Computed values

At the DFT (r2SCAN) level, Cs2 H4 Mg1 [I4/mmm] ([100] axis strained uniaxially by -0.8%) shows an E(ε) − E(0) of 0.126 meV/atom and a uniaxial stress (+ tensile, − compressive) of -0.258 GPa.
At the hybrid DFT (HSE06) level, Cu2CoCrO4 [C2/m] (+2.4% biaxial strain in the (001) plane, other dimensions held) shows a maximum local spin moment of 2.855 μ_B.
At the DFT (PBEsol) level, Al2 C2 Nb1 Zr3 [P3m1] shows an elastic stiffness c33 of 242.3 GPa, an elastic stiffness c44 of 107.5 GPa, a Poisson's ratio νH in the Hill approximation of 0.219, a longitudinal wave velocity of the polycrystalline aggregate of 6.962 km/s, a polycrystalline transverse sound velocity of 4.177 km/s and a θD from the mean sound velocity of 543.3 K.
According to DFT (PBEsol), KLiTlSb [R3m] has a frequency of the lowest Γ-point optical mode (negative values denote imaginary frequencies) of 74.96 cm^-1, a κl,avg (300 K) of 0.592 W/m·K, an in-plane (⊥ c) lattice thermal conductivity at 300 K of 0.709 W/m·K, a lattice thermal conductivity in the c direction at 300 K of 0.359 W/m·K and an average lattice thermal conductivity of the isotopically pure crystal at 300 K of 0.595 W/m·K.
According to DFT (r2SCAN), Al3 Co1 Ru2 [P4/mmm] has a mean atomic volume of 13 A^3/atom.
According to DFT (r2SCAN), LaScGe2 [Amm2] has a mass per unit volume of 5.819 g/cm3, a mean nearest-neighbour (NN) spacing of 2.812 Å, a lattice constant a of 3.973 Å, a b of 4.323 Å, a lattice parameter c of 10.94 Å and an average of the 7 shortest interatomic distances from the La site of 3.098 Å.
According to MACE-MPA-0 (machine-learned potential), Cu1 Mg4 Rh1 [I422] has a formation enthalpy of -0.3 eV per atom.
At the BLYP level, N1 P5 Sr9 [Cm] shows a hole effective mass mh* harmonically averaged over directions of 0.863 mₑ.